DFT results

With PET-OMAD-S (machine-learned potential), we obtain for a neutral vacancy on the niobium sublattice (V_Nb) (site 2 of 2) in trigonal hafnium tantalum niobium carbide (Hf2TaNb3C6) [P-3m1] (relative to the pure elements, supercell of 48 atoms) a formation energy E_f of 5.34 eV.
With DFT-PBEsol, we obtain for monoclinic TiGeO4 [P21/c] a formation energy from the elements of -2.39 eV/atom.
Calculations on the (010) surface of V5Ru6Zn [Cmmm] (6.3 Å film) with DFT (LDA) yield a mean density of states in a window of roughly ±0.2 eV centred on EF of 1.187 states/eV per atom.
Calculations on a neutral zinc-on-cadmium antisite defect (Zn_Cd) in rhombohedral CdZn5S5Se [R3] (cell size N_atoms = 48) with DFT-HSE06 yield a calculated largest gap near EF of 2.927 eV and a calculated gap between the highest occupied and lowest unoccupied levels of 2.927 eV.
With DFT-r2SCAN, we obtain for the (11-20) surface plane of trigonal zirconium titanium platinum silicide (ZrTi2Pt3Si3) [P3m1] (film thickness 6.3 Å) a vacuum work function of 4.08 eV.
With DFT-r2SCAN, we obtain for hexagonal Sr-Mg-Zn compound SrMgZn (11-20) [P-6m2] (film thickness 7.2 Å) a surface energy σ of 0.69 J m-2.
Calculations on rhombohedral molybdenum nickel silicide (MoNi2Si3) [R3m] with MACE-MPA-0 (machine-learned potential) yield a cell volume per atom of 13.9 A^3/atom.
Calculations on a neutral sulfur-on-selenium antisite defect (S_Se) (site 3 of 4) in a sheet of Sn3GeS4Se4 (cell size N_atoms = 36) with DFT-PBEsol yield a valence band maximum below the vacuum level of 5.96 eV.
Calculations on a slab cut parallel to the (001) plane of Cr2TeO6 (~9 Å thick) with DFT-HSE06 yield a maximum spin magnetic moment on a single atom of 2.576 μB.
With DFT-HSE06, we obtain for tetragonal PuSbTe [P4/nmm] a mean density of states in a window of roughly ±0.2 eV centred on EF of 0.178 states/eV per atom, a spin polarization P close to the Fermi level of -3.96 % and a maximum spin magnetic moment on a single atom of 5.001 μB.
With DFT-HSE06, we obtain for the (111) surface plane of cubic hafnium silicide (Hf3Si) [Pm-3m] (film thickness 4.9 Å) (remark: doubtful: it includes the strain energy of another functional's geometry) a surface energy σ of 1.80 J m-2.
Calculations on monoclinic GeHfBr6 [C2/m] with sX-LDA yield a calculated E_gap of 2.74 eV.
Calculations on tetragonal magnesium lanthanum rhodium silicide (MgLaRhSi2) [I-4m2] with optB88-vdW yield a mean density of states in a window of roughly ±0.4 eV centred on EF of 0.492 states/eV per atom.
With DFT-r2SCAN, we obtain for La16Sb4Se11S [Fmm2] a mean density of states in a window of roughly ±0.4 eV centred on EF of 0.568 states/eV per atom.
With r²SCAN+SOC, we obtain for monoclinic Ca-Au-Ga compound CaAuGa (001) [C2/m] (film thickness 10.7 Å) a vacuum work function of 2.95 eV.
With DFT-HSE06, we obtain for a neutral vacancy on the cobalt sublattice (V_Co) in D019 Co3Pt (cell size N_atoms = 24) (remark: doubtful: the run may have ended in a false, metastable or unconverged electronic or spin state) a mean density of states in a window of roughly ±0.4 eV centred on EF of 0.307 states/eV per atom, a spin polarization P close to the Fermi level of -42.09 %, a total spin magnetic moment of the cell of 37.44 μB and a maximum spin magnetic moment on a single atom of 2.278 μB.